Computed values

Within PBEsol, Th2Sn3Bi3 (R-3m) (+1.5% uniaxial strain along [0001]) (remark: doubtful) is found to have a density of states within about 0.2 eV of the Fermi energy of 0.675 states/eV per atom.
Within PBE, Ge2Sn3 (R-3m) is found to have an atomic volume of 31.4 Å^3/atom.